When a (023)-oriented surface of Hf4NiN2 [Cmcm, #63] (treated as non-magnetic) is calculated with r2SCAN, the work function is 3.5 eV.
We ran r2SCAN on the (0001) surface of HfTa3C2 [P-3m1] and found that its work function is 4.8 eV.
When a (010)-oriented surface of Ca2Ni3Si5 [Ibam, #72] (treated as non-magnetic) is calculated with r2SCAN, the work function is 4.0 eV.
We ran r2SCAN on a (331)-oriented surface of NbMo [Fd-3m, #227] and found that its work function is 4.0 eV.
We ran r2SCAN+rVV10 on a (010)-oriented surface of Y6GaTe3Se2 [C2/m, #12] and found that its work function is 2.8 eV.
We ran r2SCAN on a (110)-oriented surface of cubic perovskite SrFeO3 [Pm-3m, #221] and found that its work function is 5.8 eV.
We ran r2SCAN+rVV10 on the (201) surface of La5RuSn2 [Pbam] and found that its work function is 3.2 eV.
When a (221)-oriented surface of Heusler Cu2HfAl [Fm-3m, #225] is calculated with r2SCAN, the work function is 3.9 eV.
When a (001)-oriented surface of Y5SbTe4 [I4/mmm, #139] is calculated with r2SCAN, the work function is 2.9 eV.
We ran r2SCAN on a (201)-oriented surface of Nb6IrGa [Pm-3, #200] and found that its work function is 4.2 eV.
We ran RPBE on a (101)-oriented surface of PtGe2 [Pnnm, #58] and found that its work function is 4.3 eV.
When a (101)-oriented surface of TbTa2Os2 [I4/mmm, #139] is calculated with r2SCAN, the work function is 3.4 eV.
When the (110) surface of ZrAg2Si2 [I4/mmm] is calculated with r2SCAN, the work function is 4.5 eV.
When a (010)-oriented surface of Mn2Fe3 [C2/c, #15] is calculated with r2SCAN, the work function is 4.0 eV.
We ran r2SCAN on the (103) surface of SrRh2As2 [I4/mmm] and found that its work function is 3.9 eV.
When a (10-12)-oriented surface of Zr5Sn3 [P63/mcm, #193] is calculated with r2SCAN, the work function is 4.0 eV.
We ran r2SCAN on a (001)-oriented surface of Sc3Ni2 [P-1, #2] (treated as non-magnetic) and found that its work function is 3.4 eV.
We ran r2SCAN on the (112) surface of Pd7In [I4/mmm] and found that its work function is 4.8 eV.
We ran r2SCAN on a (001)-oriented surface of Mg2PdCd2 [I4/mmm, #139] and found that its work function is 3.9 eV.
We ran r2SCAN on a (10-12)-oriented surface of LaRh3 [P63/mmc, #194] and found that its work function is 3.4 eV.
We ran r2SCAN on a (011)-oriented surface of Zr3AlC [Cmcm, #63] and found that its work function is 3.6 eV.
When a (10-10)-oriented surface of TiNb2AlC2 [P63/mmc, #194] is calculated with r2SCAN, the work function is 4.1 eV.
When a (10-13)-oriented surface of Th2NiP2 [P63/mmc, #194] (treated as non-magnetic) is calculated with r2SCAN, the work function is 3.3 eV.
When a (114)-oriented surface of Ta2VB4 [Immm, #71] is calculated with PBEsol, the work function is 4.0 eV.